[r²SCAN ΔSCF] amorphous In-Ga-Zn-O (In:Ga:Zn = 1:3:2), Ga atom (with a share of the trapped electrons; neighbours O at 1.83, 1.86 and 1.92 Å; nearest metal Ga at 2.40 Å; 1.61 Å from the defect) at an O vacancy holding one H (charge -1; as H on metal; the missing O was bonded to 3 Ga; nearest metals Ga at 1.6 Å, Ga at 1.8 Å, Ga at 2.1 Å, Ga at 3.4 Å and Ga at 3.6 Å) (remark: not checked against measurements; a learned potential made the glass; metals trap two of the electrons, and in HSE06 such forms are almost never as stable as charge +1; without the cell's charged background, about 0.2 eV higher per unit of positive charge): ΔBE(Ga 2p) relative to the Ga mean in the defect-free film = -0.95 eV
[r2SCAN meta-GGA] Ge-doped t-ZrO2 (P42/nmc) with 3.12% cation substitution and 1.56% of O sites vacant, the vacancies left uncompensated, cell and ions relaxed to zero stress, single Zr31GeO63 SQS cell (remark: not checked against measurements): shortest axis of the pseudocubic unit cell = 5.091 Å, intermediate-length cell edge in the pseudocubic setting = 5.092 Å, longest pseudocubic lattice parameter = 5.225 Å
[r²SCAN-D4/SMD//B3LYP-D4] Ge cluster model GeH(GeH3)F-GeH3 undergoing Ge-Ge oxidation by HO2⁻ in water, 3 extra explicit H2O, [etchant] = 1 M, multistep oxidation pathway (remark: this method missed its lab check; no saddle was found, so a constrained structure stands in for it; in ωB97M-V/SMD it lies below a neighboring minimum, so is no barrier from that side): free energy of the Ge–O bond-forming transition state TS1 relative to the isolated reactants at 25 °C = 17.2 kJ mol⁻¹
[ωB97X-D3(BJ)] gaseous Si(allyl)Cl3⁺, doublet, cation of: (allyl)trichlorosilane: zero-point energy correction = 2.070 eV
[optB88-vdW//r²SCAN+rVV10] pristine Mo(110), bis(ethylcyclopentadienyl)ruthenium adsorbed on a full inhibitor layer of bis(dimethylamino)dimethylsilane (bound by SiMe2(NMe2)2 → SiC6H17N2* + ½ H2; 2.0 per nm²), less one molecule per cell,, surface cell area 1.54 nm² (remark: not checked against measurements): adsorption energy for molecular (undissociated) adsorption, negative if favourable = -2.05 eV
[harmonic transition-state theory on r²SCAN+rVV10//rev-vdW-DF2] reaction iPr-amd* → CH3CH(CH2)NC(CH3)NCH(CH3)CH3* + H* on Al/Co-terminated CoAl(110), iPr-amd: N,N'-diisopropylacetamidinate (remark: the same calculation in rev-vdW-DF2 missed its lab check on barriers; the program warned about an electronic state; the slab's lower magnetic state isn't used): decadic logarithm of the forward rate coefficient in s⁻¹ at 200 °C = 11.4, decadic logarithm of the forward rate coefficient in s⁻¹ at 300 °C = 11.7, decadic logarithm of the forward rate coefficient in s⁻¹ at 400 °C = 11.9, log10 of the backward rate constant in site⁻¹ s⁻¹ at 300 °C and unit coverages = 2.2
[r²SCAN+rVV10] capacitor at V = 0 (film: wurtzite GaN (0001), both electrodes: NiSi2 (111) with Si termination), 8 cation planes thick, fluorite-type NiSi2 strained to fit the film, abrupt single-domain model, planes counted from the interface that the polarization points away from (remark: not checked against measurements): average Bader charge of the cations in cation plane 1 = 1.60 e, average Bader charge of the cations in cation plane 2 = 1.61 e, average Bader charge of the cations in cation plane 3 = 1.62 e, average Bader charge of the cations in cation plane 4 = 1.62 e, average Bader charge of the cations in cation plane 5 = 1.62 e, average Bader charge of the cations in cation plane 6 = 1.62 e
[transition-state theory on r²SCAN+rVV10] pristine W(110), reaction [C2H3O2]* + AlMe3 → Me* + [C2H3O2]AlMe2* (AlMe3 = trimethylaluminium) at a full inhibitor layer of acetic acid (bound by AcOH → C2H3O2* + ½ H2; 7.4 per nm²), less one molecule per cell,, supercell area 1.48 nm², p_gas = 10 Pa (remark: not checked against measurements; from a constrained structure, not a true saddle; with estimated vibrations): log10 of the prefactor of the reaction from the adsorbed state in s⁻¹ at 250 °C = 13.1, log k (base 10, k in s⁻¹) for the surface reaction from the adsorbed state at 250 °C = -12.4